Simulation summary

copper (space group No. 225), Ta_Cu–F_Cu defect pair, 108-site supercell, 4.18 Å apart, on lattice sites 3.57 Å apart, sharing no host neighbours; r²SCAN; minimum F-Cu distance: 2.22 Å; off-center displacement of F: 0.60 Å